Computed values

## YHf2ZrN5 (Cmcm)
r²SCAN results
calculated lowest direct bandgap: 0.82 eV

## KPdSe (P2_1/c)
HSE06 results
calculated lowest direct bandgap: 1.01 eV
calculated band gap including spin-orbit coupling: 0.74 eV

## Ba2AlTaO6 (P63mc)
HSE06 results
calculated lowest direct bandgap: 4.98 eV
calculated band gap including spin-orbit coupling: 4.96 eV
crystallographic density D_x: 7.12 g/cc
energy relative to the most stable decomposition products: 42 meV atom⁻¹

## BaBeSiO2F4 (P2_1)
HSE06 results
calculated lowest direct bandgap: 7.58 eV